First-principles data

Within detailed balance with unit sticking on r²SCAN+rVV10//rev-vdW-DF2, BCl₃ adsorbed on the Ni (111) facet (remark: the same calculation in rev-vdW-DF2 missed its lab check on binding energies) is found to have a base-10 logarithm of the desorption rate constant in s⁻¹ at 200 °C of 0.2, a base-10 logarithm of the desorption rate constant in s⁻¹ at 300 °C of 2.9 and a base-10 logarithm of the desorption rate constant in s⁻¹ at 400 °C of 4.8. Within detailed balance with unit sticking on RPBE//rev-vdW-DF2, HN(CH3)2 adsorbed on Ru(10-11) (remark: the same calculation in rev-vdW-DF2 missed its lab check on binding energies) is found to have a base-10 logarithm of the desorption rate constant in s⁻¹ at 200 °C of 11.3, a base-10 logarithm of the desorption rate constant in s⁻¹ at 300 °C of 12.2 and a base-10 logarithm of the desorption rate constant in s⁻¹ at 400 °C of 12.8. Within detailed balance with unit sticking on optB88-vdW//rev-vdW-DF2, SiF₄ adsorbed on the Ir (211) facet (remark: the same calculation in rev-vdW-DF2 missed its lab check on binding energies) is found to have a base-10 logarithm of the desorption rate constant in s⁻¹ at 200 °C of 11.8, a base-10 logarithm of the desorption rate constant in s⁻¹ at 300 °C of 12.2 and a base-10 logarithm of the desorption rate constant in s⁻¹ at 400 °C of 12.4. SiHF₃ adspecies on the Si termination of Mo₃Si(110) was studied in detailed balance with unit sticking on optB88-vdW//rev-vdW-DF2 (remark: the same calculation in rev-vdW-DF2 missed its lab check on binding energies), where its base-10 logarithm of the desorption rate constant in s⁻¹ at 200 °C equals 9.1, its base-10 logarithm of the desorption rate constant in s⁻¹ at 300 °C equals 10.4 and its base-10 logarithm of the desorption rate constant in s⁻¹ at 400 °C equals 11.2. Within detailed balance with unit sticking on optB88-vdW//rev-vdW-DF2, AlI adsorbed on Al-terminated Al3Ta(110) (remark: the same calculation in rev-vdW-DF2 missed its lab check on binding energies; the surface itself rearranges; some starts fell apart, so it may be short-lived) is found to have a base-10 logarithm of the desorption rate constant in s⁻¹ at 200 °C of -0.2, a base-10 logarithm of the desorption rate constant in s⁻¹ at 300 °C of 2.6 and a base-10 logarithm of the desorption rate constant in s⁻¹ at 400 °C of 4.6. WCl₆ on Si-terminated tetragonal WSi₂(112) was studied in detailed balance with unit sticking on optB88-vdW//rev-vdW-DF2 (remark: the same calculation in rev-vdW-DF2 missed its lab check on binding energies; some starts fell apart, so it may be short-lived), where its base-10 logarithm of the desorption rate constant in s⁻¹ at 200 °C equals -9.2, its base-10 logarithm of the desorption rate constant in s⁻¹ at 300 °C equals -4.9 and its base-10 logarithm of the desorption rate constant in s⁻¹ at 400 °C equals -1.9. NO adspecies on the Al termination of CuAl₂(001) (theta phase) was studied in detailed balance with unit sticking on rev-vdW-DF2 (remark: this method missed its lab check on binding energies; some starts fell apart, so it may be short-lived), where its base-10 logarithm of the desorption rate constant in s⁻¹ at 200 °C equals -18.2, its base-10 logarithm of the desorption rate constant in s⁻¹ at 300 °C equals -12.1 and its base-10 logarithm of the desorption rate constant in s⁻¹ at 400 °C equals -7.8. Within detailed balance with unit sticking on optB88-vdW//rev-vdW-DF2, SiHF₃/C49-TiSi₂(021) (Si-terminated, a < c < b) (remark: the same calculation in rev-vdW-DF2 missed its lab check on binding energies) is found to have a base-10 logarithm of the desorption rate constant in s⁻¹ at 200 °C of 12.7, a base-10 logarithm of the desorption rate constant in s⁻¹ at 300 °C of 13.0 and a base-10 logarithm of the desorption rate constant in s⁻¹ at 400 °C of 13.2. SiH₃F adsorbed on the W (110) facet was studied in detailed balance with unit sticking on optB88-vdW//rev-vdW-DF2 (remark: the same calculation in rev-vdW-DF2 missed its lab check on binding energies), where its base-10 logarithm of the desorption rate constant in s⁻¹ at 200 °C equals -9.7, its base-10 logarithm of the desorption rate constant in s⁻¹ at 300 °C equals -5.1 and its base-10 logarithm of the desorption rate constant in s⁻¹ at 400 °C equals -1.9. AlH2Cp adsorbed on Al-terminated Al3Ti(110) was studied in detailed balance with unit sticking on optB88-vdW//rev-vdW-DF2 (remark: the same calculation in rev-vdW-DF2 missed its lab check on binding energies), where its base-10 logarithm of the desorption rate constant in s⁻¹ at 200 °C equals -4.6, its base-10 logarithm of the desorption rate constant in s⁻¹ at 300 °C equals -0.6 and its base-10 logarithm of the desorption rate constant in s⁻¹ at 400 °C equals 2.1. Within detailed balance with unit sticking on optB88-vdW//rev-vdW-DF2, CH₃CCH adsorbed on the Mo (321) facet (remark: the same calculation in rev-vdW-DF2 missed its lab check on binding energies) is found to have a base-10 logarithm of the desorption rate constant in s⁻¹ at 200 °C of -20.3, a base-10 logarithm of the desorption rate constant in s⁻¹ at 300 °C of -13.8 and a base-10 logarithm of the desorption rate constant in s⁻¹ at 400 °C of -9.2. Within detailed balance with unit sticking on rev-vdW-DF2, adsorbed CH₂C(NH₂)NH₂ on Ni/Si-terminated NiSi(111) (remark: this method missed its lab check on binding energies) is found to have a base-10 logarithm of the desorption rate constant in s⁻¹ at 200 °C of -4.6, a base-10 logarithm of the desorption rate constant in s⁻¹ at 300 °C of -0.6 and a base-10 logarithm of the desorption rate constant in s⁻¹ at 400 °C of 2.2. Within detailed balance with unit sticking on rev-vdW-DF2, SiI₃CH₂CHCH₂ adsorbed on Si-terminated MnP-type RhSi(011) (axes b < a < c) (remark: this method missed its lab check on binding energies) is found to have a base-10 logarithm of the desorption rate constant in s⁻¹ at 200 °C of 4.7, a base-10 logarithm of the desorption rate constant in s⁻¹ at 300 °C of 7.4 and a base-10 logarithm of the desorption rate constant in s⁻¹ at 400 °C of 9.2. Within detailed balance with unit sticking on optB88-vdW//rev-vdW-DF2, CH₃N(CH₃)CHCHN(CH₃)CH₃ adsorbed on the Co (0001) facet (remark: the same calculation in rev-vdW-DF2 missed its lab check on binding energies) is found to have a base-10 logarithm of the desorption rate constant in s⁻¹ at 200 °C of -0.5, a base-10 logarithm of the desorption rate constant in s⁻¹ at 300 °C of 3.0 and a base-10 logarithm of the desorption rate constant in s⁻¹ at 400 °C of 5.4. Within detailed balance with unit sticking on RPBE//rev-vdW-DF2, SiCl₂ adsorbed at the Ru/Si-terminated (110) face of CsCl-type RuSi (remark: the same calculation in rev-vdW-DF2 missed its lab check on binding energies) is found to have a base-10 logarithm of the desorption rate constant in s⁻¹ at 200 °C of -1.5, a base-10 logarithm of the desorption rate constant in s⁻¹ at 300 °C of 1.6 and a base-10 logarithm of the desorption rate constant in s⁻¹ at 400 °C of 3.8. Within detailed balance with unit sticking on rev-vdW-DF2, adsorbed cyclic C(CH₂CH₃)(SiH₃)CHCHCHCH on the CoSi₂(110) surface exposing both Co and Si (remark: this method missed its lab check on binding energies) is found to have a base-10 logarithm of the desorption rate constant in s⁻¹ at 200 °C of 2.4, a base-10 logarithm of the desorption rate constant in s⁻¹ at 300 °C of 5.3 and a base-10 logarithm of the desorption rate constant in s⁻¹ at 400 °C of 7.3. Within detailed balance with unit sticking on optB88-vdW//rev-vdW-DF2, AlH3(N(CH3)3) adsorbed on Rh(111) (remark: the same calculation in rev-vdW-DF2 missed its lab check on binding energies) is found to have a base-10 logarithm of the desorption rate constant in s⁻¹ at 200 °C of -23.1, a base-10 logarithm of the desorption rate constant in s⁻¹ at 300 °C of -16.1 and a base-10 logarithm of the desorption rate constant in s⁻¹ at 400 °C of -11.3. Within detailed balance with unit sticking on r²SCAN+rVV10//rev-vdW-DF2, CH3N(CH3)CHO adsorbed on Cu(111) (remark: the same calculation in rev-vdW-DF2 missed its lab check on binding energies) is found to have a base-10 logarithm of the desorption rate constant in s⁻¹ at 200 °C of 7.9, a base-10 logarithm of the desorption rate constant in s⁻¹ at 300 °C of 9.3 and a base-10 logarithm of the desorption rate constant in s⁻¹ at 400 °C of 10.3. Within detailed balance with unit sticking on optB88-vdW//rev-vdW-DF2, CH₂CCH₂ on the Mo/Si-terminated (110) surface of tetragonal MoSi₂ (remark: the same calculation in rev-vdW-DF2 missed its lab check on binding energies) is found to have a base-10 logarithm of the desorption rate constant in s⁻¹ at 200 °C of -6.2, a base-10 logarithm of the desorption rate constant in s⁻¹ at 300 °C of -2.0 and a base-10 logarithm of the desorption rate constant in s⁻¹ at 400 °C of 0.9. atomic Br adsorbed on Si-terminated TaSi2(10-12) was studied in detailed balance with unit sticking on optB88-vdW//rev-vdW-DF2 (remark: the same calculation in rev-vdW-DF2 missed its lab check on binding energies), where its base-10 logarithm of the desorption rate constant in s⁻¹ at 200 °C equals -18.6, its base-10 logarithm of the desorption rate constant in s⁻¹ at 300 °C equals -12.9 and its base-10 logarithm of the desorption rate constant in s⁻¹ at 400 °C equals -8.9. PtF₅ adsorbed at the (011) face of PtSi with Si termination (axis convention b < a < c) was studied in detailed balance with unit sticking on rev-vdW-DF2 (remark: this method missed its lab check on binding energies; some starts fell apart, so it may be short-lived), where its base-10 logarithm of the desorption rate constant in s⁻¹ at 200 °C equals -50.2, its base-10 logarithm of the desorption rate constant in s⁻¹ at 300 °C equals -38.5 and its base-10 logarithm of the desorption rate constant in s⁻¹ at 400 °C equals -30.3. Al(CH₃)₂F on Al-terminated γ-TiAl(110) was studied in detailed balance with unit sticking on r²SCAN+rVV10//rev-vdW-DF2 (remark: the same calculation in rev-vdW-DF2 missed its lab check on binding energies; the slab's lower magnetic state isn't used), where its base-10 logarithm of the desorption rate constant in s⁻¹ at 200 °C equals 1.1, its base-10 logarithm of the desorption rate constant in s⁻¹ at 300 °C equals 4.1 and its base-10 logarithm of the desorption rate constant in s⁻¹ at 400 °C equals 6.1. adsorbed TiBr₃ on N/Ti-terminated TiN(100) was studied in detailed balance with unit sticking on RPBE//rev-vdW-DF2 (remark: the same calculation in rev-vdW-DF2 missed its lab check on binding energies), where its base-10 logarithm of the desorption rate constant in s⁻¹ at 200 °C equals -0.4, its base-10 logarithm of the desorption rate constant in s⁻¹ at 300 °C equals 2.7 and its base-10 logarithm of the desorption rate constant in s⁻¹ at 400 °C equals 4.9. a single adsorbed F atom on Si-terminated IrSi(011), cell axes ordered b < a < c was studied in detailed balance with unit sticking on rev-vdW-DF2 (remark: this method missed its lab check on binding energies), where its base-10 logarithm of the desorption rate constant in s⁻¹ at 200 °C equals -43.6, its base-10 logarithm of the desorption rate constant in s⁻¹ at 300 °C equals -33.4 and its base-10 logarithm of the desorption rate constant in s⁻¹ at 400 °C equals -26.3. atomic I adsorbed on Mo/N-terminated β-Mo2N(001) was studied in detailed balance with unit sticking on optB88-vdW//rev-vdW-DF2 (remark: the same calculation in rev-vdW-DF2 missed its lab check on binding energies), where its base-10 logarithm of the desorption rate constant in s⁻¹ at 200 °C equals -26.0, its base-10 logarithm of the desorption rate constant in s⁻¹ at 300 °C equals -19.0 and its base-10 logarithm of the desorption rate constant in s⁻¹ at 400 °C equals -14.1. adsorbed AlH(CH₃)₂ on Al/Rh-terminated RhAl(110) was studied in detailed balance with unit sticking on optB88-vdW//rev-vdW-DF2 (remark: the same calculation in rev-vdW-DF2 missed its lab check on binding energies; a bond is so stretched that an adsorbate may be little more than its pieces), where its base-10 logarithm of the desorption rate constant in s⁻¹ at 200 °C equals -7.6, its base-10 logarithm of the desorption rate constant in s⁻¹ at 300 °C equals -3.4 and its base-10 logarithm of the desorption rate constant in s⁻¹ at 400 °C equals -0.5. Ni(tmeda)Cl2 adsorbed on Ni-terminated δ-Ni2Si(100) (axes b < a < c) (tmeda: tetramethylethylenediamine) was studied in detailed balance with unit sticking on optB88-vdW//rev-vdW-DF2 (remark: the same calculation in rev-vdW-DF2 missed its lab check on binding energies), where its base-10 logarithm of the desorption rate constant in s⁻¹ at 200 °C equals -10.1, its base-10 logarithm of the desorption rate constant in s⁻¹ at 300 °C equals -5.3 and its base-10 logarithm of the desorption rate constant in s⁻¹ at 400 °C equals -1.9. Within detailed balance with unit sticking on optB88-vdW//rev-vdW-DF2, Hdmap adsorbed on Al/Ni-terminated NiAl(110) (Hdmap: 1-dimethylamino-2-propanol) (remark: the same calculation in rev-vdW-DF2 missed its lab check on binding energies) is found to have a base-10 logarithm of the desorption rate constant in s⁻¹ at 200 °C of 5.2, a base-10 logarithm of the desorption rate constant in s⁻¹ at 300 °C of 7.3 and a base-10 logarithm of the desorption rate constant in s⁻¹ at 400 °C of 8.8. Al(EtCp)I2 adsorbed on Al/Co-terminated CoAl(110) was studied in detailed balance with unit sticking on r²SCAN+rVV10//rev-vdW-DF2 (remark: the same calculation in rev-vdW-DF2 missed its lab check on binding energies; a bond is so stretched that an adsorbate may be little more than its pieces; some starts fell apart, so it may be short-lived; the slab's lower magnetic state isn't used), where its base-10 logarithm of the desorption rate constant in s⁻¹ at 200 °C equals -29.6, its base-10 logarithm of the desorption rate constant in s⁻¹ at 300 °C equals -21.0 and its base-10 logarithm of the desorption rate constant in s⁻¹ at 400 °C equals -14.9. adsorbed cyclic CH₂CH₂CH₂CHCH on the Ti₅Si₃(0001) surface exposing both Si and Ti was studied in detailed balance with unit sticking on r²SCAN+rVV10//rev-vdW-DF2 (remark: the same calculation in rev-vdW-DF2 missed its lab check on binding energies; run without spin, with rev-vdW-DF2's change with spin added; the program warned about an electronic state), where its base-10 logarithm of the desorption rate constant in s⁻¹ at 200 °C equals -4.8, its base-10 logarithm of the desorption rate constant in s⁻¹ at 300 °C equals -0.9 and its base-10 logarithm of the desorption rate constant in s⁻¹ at 400 °C equals 1.9. SiHCl₃/TiSi(210) (Si termination, lattice parameters b < c < a) was studied in detailed balance with unit sticking on r²SCAN+rVV10//rev-vdW-DF2 (remark: the same calculation in rev-vdW-DF2 missed its lab check on binding energies; some starts fell apart, so it may be short-lived), where its base-10 logarithm of the desorption rate constant in s⁻¹ at 200 °C equals 2.4, its base-10 logarithm of the desorption rate constant in s⁻¹ at 300 °C equals 4.8 and its base-10 logarithm of the desorption rate constant in s⁻¹ at 400 °C equals 6.5. Within detailed balance with unit sticking on optB88-vdW//rev-vdW-DF2, surface-bound Al(N(CH₃)₂)3 on Al₃Sc (111), Al/Sc-terminated (remark: the same calculation in rev-vdW-DF2 missed its lab check on binding energies) is found to have a base-10 logarithm of the desorption rate constant in s⁻¹ at 200 °C of -3.5, a base-10 logarithm of the desorption rate constant in s⁻¹ at 300 °C of 0.3 and a base-10 logarithm of the desorption rate constant in s⁻¹ at 400 °C of 3.0.